First-principles data

At the r2SCAN+U level, monoclinic F₇MnTi in C2/c shows a formation energy of -3.17 eV/atom. At the r2SCAN+D4 level, monoclinic C₂Cl₅N in P2₁/m shows a formation energy of -0.05 eV/atom. According to r2SCAN, monoclinic F₄FeLi in P2₁/c has a magnetic moment of 0.00 μB/atom. In the lab, MgCl2 (R-3m) shows a band gap of 9.2 eV. At the HSE06 level, cubic MgCl₂ (anhydrous magnesium chloride) in Pa3̄ shows a theoretical least direct gap of 5.69 eV. According to r2SCAN, orthorhombic AsCr₂GeO₈ in Imm2 has a formation energy of -1.90 eV/atom. According to r2SCAN, trigonal AsCoSbV in P3m1 has a largest atomic moment of 1.85 μB, a magnetisation of 0.00 T, a size of the spin polarisation at Fermi level of 0.0 % and a lead of parallel spins over the best other order of -31.6 meV per magnetic atom. According to r2SCAN+rVV10, monoclinic HgMoO₄ (mercuric molybdate) in C2/c has a density of 7.44 g/cm³, an energy above competing phases of -68 meV/atom and a cohesive energy of 4.64 eV/atom. According to PBEsol+DMFT at 600 K with a fixed double counting, alpha-MnS in Fm-3m (double counting: fixed, kelvin: 600) has a mean lasting moment of the Mn atoms by DMFT of 4.5 μB. According to r2SCAN, tetragonal Fe₂Ge₂Mg in I4/mmm has a formation energy of 0.00 eV/atom. According to r2SCAN, orthorhombic BCV₂ in Cmcm has a shear modulus of 194 GPa and a Young's modulus of 473 GPa. At the r2SCAN+D4 level, cubic SbH₃ (antimony(III) hydride) in P2₁3 shows a lattice energy of 25.6 kJ/mol. According to r2SCAN, Li7Co2O7 in P-31m has a density of 3.22 g/cm³, an energy above competing phases of 45 meV/atom, a cohesive energy of 4.32 eV/atom and a states at Fermi level of 0.42 per eV per atom. At the r2SCAN level, tetragonal CoIn₅Lu in P4/mmm shows a shear modulus of 38.3 GPa and a Young's modulus of 99 GPa. According to r2SCAN, cubic HInNi₃ in Pm3̄m has a density of 9.35 g/cm³, an energy above competing phases of -38 meV/atom, a cohesive energy of 3.88 eV/atom and a states at Fermi level of 0.19 per eV per atom. At the PBE level, cubic F₆PrTm in Fm3̄m (remark: 4f moments left out) shows a magnetic moment of 0.00 μB/atom. At the PBE level, LaAl3B in I4mm shows a formation energy of -0.22 eV/atom. According to r2SCAN+U, monoclinic FeNiO₅P in C2/c has an energy above competing phases of 12 meV/atom. At the r2SCAN level, orthorhombic AlMnO₃ in Pna2₁ (remark: the magnetic order is undecided) shows a magnetic moment of 0.80 μB/atom. At the PBE level, KNa4 in I4/mmm shows a density of 0.94 g/cm³, a cohesive energy of 0.99 eV/atom and a states at Fermi level of 0.55 per eV per atom. At the r2SCAN+rVV10 level, orthorhombic FLaO₂Pb in Pnma shows a formation energy of -2.95 eV/atom. According to r2SCAN+U, trigonal Co₂CuO₃ in P3̄m1 has a volume of 9.9 Å³/atom. At the r2SCAN level, Cu2MgO4 in C2/c (element: Li) shows a mean voltage of filling it with Li of 3.47 V and a capacity on filling it with Li of 121 mAh/g. At the r2SCAN+rVV10 level, SrMgSnF6 in Pmn21 shows a volume of 14.8 Å³/atom. At the r2SCAN+U level, trigonal Cs₂F₆Mo in P3̄m1 shows a density of 4.61 g/cm³ and an energy above competing phases of -61 meV/atom.